LDA run on Ir6Zn3AlGa2 (Immm, No. 71) finished: DOS near EF (about ±0.4 eV) = 0.312 states/eV per atom
HSE06 run on Pd3Au (R-3m, No. 166) finished: DOS near EF (about ±0.4 eV) = 0.847 states/eV per atom
mBEEF run on CrCo3Ni (Cm, No. 8) finished: DOS near EF (about ±0.4 eV) = 0.965 states/eV per atom, DOS spin polarization near EF = -11.94 %, maximum spin magnetic moment on a single atom = 2.236 Bohr magnetons
HSE06 run on TiNb3Al4 (Pm, No. 6) finished: DOS near EF (about ±0.4 eV) = 0.443 states/eV per atom, TiAl–NbAl mixing energy (Pnma endmembers as reference) = -4.464 meV/atom
rVV10 run on W2TiMoTe8 (P-6m2), -1.5% uniaxial strain along [11-20] finished: DOS near EF (about ±0.4 eV) = 0.340 states/eV per atom, E(ε) − E(0) = 1.553 meV/atom, stress along the uniaxial loading direction (positive for tension) = -1.270 GPa
PBEsol run on La6N4TeS (C2/m, No. 12) finished: DOS near EF (about ±0.4 eV) = 0.253 states/eV per atom
r²SCAN run on In6Bi2SbTe2Se (Cm) finished: DOS near EF (about ±0.4 eV) = 0.357 states/eV per atom, Γ-point frequency of the computational cell's topmost phonon branch = 137.6 1/cm
OFR2 run on cubic Laves phase TiCr2 finished: DOS near EF (about ±0.4 eV) = 0.637 states/eV per atom
PBEsol run on CdPbGeO4 (Pmc21, No. 26) finished: DOS near EF (about ±0.4 eV) = 0.135 states/eV per atom, polycrystalline shear modulus in the Voigt-Reuss-Hill approximation = 33.01 GPa, polycrystalline Young's modulus (Hill) = 85.11 GPa, Poisson's ratio (Voigt–Reuss–Hill average) = 0.289, polycrystalline longitudinal elastic wave velocity vl = 3.772 km s⁻¹, polycrystalline transverse sound velocity = 2.054 km s⁻¹
r²SCAN run on Ta2TiAlN2 (P4/nmm, No. 129) finished: DOS near EF (about ±0.4 eV) = 0.516 states/eV per atom
PBEsol run on Co2Pd5Pt (I4/mmm) finished: DOS near EF (about ±0.4 eV) = 1.409 states/eV per atom, DOS spin polarization near EF = -55.17 %, polycrystalline shear modulus in the Voigt-Reuss-Hill approximation = 85.16 GPa, polycrystalline Young's modulus (Hill) = 225.6 GPa, Γ-point frequency of the computational cell's topmost phonon branch = 267.0 1/cm, maximum spin magnetic moment on a single atom = 2.046 Bohr magnetons
r²SCAN run on CuCN2 (Cmcm, No. 63), with the lattice vectors of NiCN2 (remark: doubtful: a missing or small moment may come from starting with too little spin, or none) finished: DOS near EF (about ±0.4 eV) = 0.533 states/eV per atom
HSE12 run on VMoSi2Ge2 (Cm, No. 8) finished: DOS near EF (about ±0.4 eV) = 0.265 states/eV per atom, VMoSi4–VMoGe4 mixing energy (C2/m endmembers as reference) = 26.99 meV/atom
r2SCAN+SOC run on Sc3Hf2ZrIr6 (C2/m, No. 12) finished: DOS near EF (about ±0.4 eV) = 0.497 states/eV per atom
PBEsol run on Ba3Sc2ZrO9 (P-3m1, No. 164), (11-20) biaxial strain, ε∥ = +4.5%, ε⊥ = 0 finished: DOS near EF (about ±0.4 eV) = 0.827 states/eV per atom, average of the two in-plane principal stresses (tension taken as positive) = 11.30 GPa
r²SCAN run on Mn2Pd3Cu (P4/mmm, No. 123) (remark: doubtful: it relaxed to a cell whose proportions differ from the given one's by over 8%) finished: DOS near EF (about ±0.4 eV) = 0.304 states/eV per atom, maximum spin magnetic moment on a single atom = 4.239 Bohr magnetons
r2SCAN+rVV10 run on ScPt2Ag (P4/mmm, No. 123) finished: DOS near EF (about ±0.4 eV) = 0.177 states/eV per atom
r²SCAN run on θ-Al2Cu finished: DOS near EF (about ±0.4 eV) = 0.319 states/eV per atom
r²SCAN run on AlCd (P-6m2, No. 187), (3,3) superlattice finished: DOS near EF (about ±0.4 eV) = 0.347 states/eV per atom
AM05 run on HfCu3SeS3 (R3m, No. 160) finished: DOS near EF (about ±0.4 eV) = 0.704 states/eV per atom, HfCu3S4–HfCu3Se4 mixing energy (P-43m endmembers as reference) = -3.473 meV/atom
r²SCAN run on Sc3Co6CdIn2 (C2/m, No. 12) finished: DOS near EF (about ±0.4 eV) = 0.653 states/eV per atom, Γ-point frequency of the computational cell's topmost phonon branch = 265.7 1/cm, ScCo2In–ScCo2Cd mixing energy (P4/mmm endmembers as reference) = 18.25 meV/atom
BEEF-vdW run on Ta2FeCoNi4 (Cmmm, No. 65) finished: DOS near EF (about ±0.4 eV) = 0.824 states/eV per atom, DOS spin polarization near EF = -47.45 %, maximum spin magnetic moment on a single atom = 1.807 Bohr magnetons, TaCoNi2–TaFeNi2 mixing energy (I4/mmm endmembers as reference) = 4.593 meV/atom
r2SCAN+SOC run on Sc3Hf2AlRh6 (Immm, No. 71), -1.2% (010) biaxial strain finished: DOS near EF (about ±0.4 eV) = 0.569 states/eV per atom, E(ε) − E(0) = 1.339 meV/atom, average of the two in-plane principal stresses (tension taken as positive) = -0.553 GPa
optB86b-vdW run on Zr2Pt2Se7Te (P3m1, No. 156), uniaxial [1-100] strain of +1.5%, laterally clamped finished: DOS near EF (about ±0.4 eV) = 0.268 states/eV per atom
r²SCAN run on AgC2SeSO6F6 (P1) finished: DOS near EF (about ±0.4 eV) = 0.143 states/eV per atom
r2SCAN+rVV10 run on AgAlTeSe (Pm, No. 6) finished: DOS near EF (about ±0.4 eV) = 0.061 states/eV per atom
LDA run on NbAl2 (P6/mmm, No. 191) finished: DOS near EF (about ±0.4 eV) = 0.619 states/eV per atom
HSE06 run on Y3AsS2 (P-3m1, No. 164) finished: DOS near EF (about ±0.4 eV) = 0.322 states/eV per atom
LDA run on ZrTi2ZnIn2 (I4/mmm, No. 139) finished: DOS near EF (about ±0.4 eV) = 0.913 states/eV per atom
OFR2 run on W2SiC (Imm2, No. 44) finished: DOS near EF (about ±0.4 eV) = 0.282 states/eV per atom, WC–WSi mixing energy (P-6m2 endmembers as reference) = 386.2 meV/atom
PBEsol run on In6Sb2SeS3 (Amm2, No. 38) finished: DOS near EF (about ±0.4 eV) = 0.315 states/eV per atom, Γ-point frequency of the computational cell's topmost phonon branch = 234.2 1/cm
MS2 run on MnRuSn4 (I422) finished: DOS near EF (about ±0.4 eV) = 0.486 states/eV per atom, DOS spin polarization near EF = -21.75 %, maximum spin magnetic moment on a single atom = 3.104 Bohr magnetons